In<sub>4</sub>Al<sub>3</sub>Sb<sub>7</sub> in R3m, R3m atomic arrangement with 43% mixed pairs / DFT (LDA) (remark: doubtful: it includes the strain energy of another functional's geometry) / ΔE relative to the R3m ordered structure (29% unlike pairs): -1.018 meV atom⁻¹
ordered AlP<sub>0.4</sub>As<sub>0.2</sub>Sb<sub>0.4</sub> in R3m, R3m atomic arrangement with 21% mixed pairs / N12 (remark: doubtful: it includes the strain energy of another functional's geometry) / ΔE relative to the R3m ordered structure (29% unlike pairs): -0.261 meV atom⁻¹